Computed values

* PbSe2 (lead diselenide) (space group Fm-3m): r2SCAN meta-GGA DOS within ~0.2 eV of EF 1.368 states/eV per atom, average Fermi velocity 3.741 10⁵ m/s
* Mo2Rh3Co3 (space group Amm2): DFT (PBEsol) DOS within ~0.2 eV of EF 0.744 states/eV per atom, DOS spin polarization near EF -3.08 %, highest spin moment of any atom 0.614 Bohr magnetons
* beta-manganese monoboride: SCAN DOS within ~0.2 eV of EF 0.211 states/eV per atom, DOS spin polarization near EF -29.41 %, highest spin moment of any atom 2.280 Bohr magnetons
* Pt2ZnSi2 (space group P-3m1), at a pressure of 8 GPa: r2SCAN+SOC DOS within ~0.2 eV of EF 0.269 states/eV per atom
* Nb2MoIr (space group P4/mmm): DFT-LDA DOS within ~0.2 eV of EF 0.729 states/eV per atom, average Fermi velocity 4.147 10⁵ m/s
* Sr4Ag3Sn (space group Pmm2), +1% (001) biaxial strain: AM05 DOS within ~0.2 eV of EF 0.678 states/eV per atom
* TiMo2Pt2Al4 (space group C222), at 4 GPa: r2SCAN+SOC DOS within ~0.2 eV of EF 0.784 states/eV per atom
* Sr2IrPtSi2 (space group P-4m2), shear strain of +1.8% between the [100] and [001] directions: HSE06 hybrid DFT DOS within ~0.2 eV of EF 0.255 states/eV per atom
* CaMnIrGe2 (space group I-4m2): DFT (PBEsol) DOS within ~0.2 eV of EF 0.341 states/eV per atom, DOS spin polarization near EF -4.96 %, highest spin moment of any atom 2.650 Bohr magnetons, magnetocrystalline anisotropy energy (positive for an easy axis) 0.363 meV per atom, uniaxial magnetocrystalline anisotropy constant Ku (positive for easy axis) 3.378 MJ/m³, μ_orb of the most magnetic element 0.073 Bohr magnetons
* CrRh3 (space group Pm-3m), ε_[111] = +2.4%, uniaxial: MN15-L (remark: doubtful) DOS within ~0.2 eV of EF 1.075 states/eV per atom, average Fermi velocity 4.511 10⁵ m/s, DOS spin polarization near EF 23.86 %, highest spin moment of any atom 3.537 Bohr magnetons
* Ag3Cu4 (space group I4/mmm), -3% biaxial strain in (001), no Poisson relaxation: BLYP DOS within ~0.2 eV of EF 0.277 states/eV per atom
* MgLuCu2 (space group Cmcm): r2SCAN-L DOS within ~0.2 eV of EF 0.516 states/eV per atom
* Ti5Mn4Cu (space group P4/mmm): DFT (PBEsol) DOS within ~0.2 eV of EF 1.029 states/eV per atom
* Gd3S2F4 (space group I4/mmm), ε_[001] = -1.5%, uniaxial: HSEsol DOS within ~0.2 eV of EF 0.172 states/eV per atom, DOS spin polarization near EF 57.02 %, highest spin moment of any atom 7.022 Bohr magnetons, strain energy 1.394 meV per atom, uniaxial stress σ (positive in tension) -1.921 GPa
* WPtNi2Al4 (space group R3m), ε_[11-20] = +0.75%, uniaxial: DFT-LDA DOS within ~0.2 eV of EF 0.557 states/eV per atom
* AgCuSe (copper silver selenide) (space group P63/mmc): HSE06 hybrid DFT DOS within ~0.2 eV of EF 0.017 states/eV per atom